Compound  Space group  Case  Method  Result
InTa3O9  P21/m  (001) surface, ending in 2 O over In  r²SCAN  offset of occupied surface levels above the VB edge 0.23 eV; mean in-plane tensile surface stress -2.1 N/m
orthorhombic caesium chromate (Cs₂CrO₄)  Pnma  (100)-oriented surface, outermost layer Cs, subsurface O  r²SCAN  offset of occupied surface levels above the VB edge 0.19 eV; mean in-plane tensile surface stress 0.1 N/m
monoclinic AgSiTeO₆  C2/c  (001)-oriented surface, outermost layer half a plane of Ag, subsurface 3 O  r²SCAN  offset of occupied surface levels above the VB edge 0.30 eV; unoccupied surface-state position below the conduction band edge 0.24 eV; mean in-plane tensile surface stress -1.2 N/m
cubic SnGeF₆  Fm3̄m  (100)-oriented surface, outermost layer F, subsurface SnGeF₄  r²SCAN  offset of occupied surface levels above the VB edge 0.24 eV; mean in-plane tensile surface stress 0.8 N/m
triclinic C₃₀H₂₈CuN₈O₆S₂  P1̄  (010)-oriented surface, outermost layer S, subsurface C, N, H (out of H₂N), Cu, C, HN (out of H₂N) and C and, on the other side, outermost layer H (out of H₂N), subsurface C, HN (out of H₂N), C, C, H, C, C, HO₂, C, H, N, C, N, C₂H₃O, C, C₂H₂, C, H, H, 2 H and 2 C  r2SCAN+rVV10  offset of occupied surface levels above the VB edge 0.25 eV; unoccupied surface-state position below the conduction band edge 0.70 eV; half the trace of the mean surface stress tensor (tensile positive) 0.1 N/m
orthorhombic SnGeO₄  Cmmm  (010)-oriented surface, outermost layer O, subsurface SnGeO₂  r²SCAN  offset of occupied surface levels above the VB edge 0.41 eV; mean in-plane tensile surface stress 1.3 N/m
monoclinic La₄Al₂O₉  P2₁/c  (001)-oriented surface, outermost layer 2 O, subsurface La, La, O, half a plane of O and Al  r²SCAN  offset of occupied surface levels above the VB edge 0.76 eV; unoccupied surface-state position below the conduction band edge 0.29 eV; mean in-plane tensile surface stress 0.7 N/m
orthorhombic Ba₂BiInS₅  Cmc2₁  (100)-oriented surface, outermost layer Ba₂BiInS₅, subsurface Ba₂BiInS₅  r2SCAN+rVV10  offset of occupied surface levels above the VB edge 0.11 eV; mean in-plane tensile surface stress 0.0 N/m
MnTi4(PO4)6  R-3  (0001) surface, ending in Ti over 3 O  r2SCAN+U  offset of occupied surface levels above the VB edge 1.24 eV; unoccupied surface-state position below the conduction band edge 0.29 eV; mean in-plane tensile surface stress 2.9 N/m
monoclinic calcium D-gluconate (C₁₂H₂₂CaO₁₄)  C2  (201)-oriented surface, outermost layer H (out of HO), subsurface O, HO (out of H₃O), H₂C₂, 2 H (out of H₃O), HC₂, O (out of HO) and O  r2SCAN+rVV10  offset of occupied surface levels above the VB edge 0.97 eV; mean in-plane tensile surface stress 0.2 N/m
BaZn3ScGaO7  P63mc  (11-20) surface, ending in half a plane of Zn2O4 over BaZnScGaO3  r²SCAN  offset of occupied surface levels above the VB edge 0.33 eV; mean in-plane tensile surface stress -0.2 N/m
rhodochrosite (manganese(II) carbonate)  -  (011̄2)-oriented surface, outermost layer half a plane of CO, subsurface O  r2SCAN+U  offset of occupied surface levels above the VB edge 0.31 eV; unoccupied surface-state position below the conduction band edge 0.10 eV; mean in-plane tensile surface stress 0.9 N/m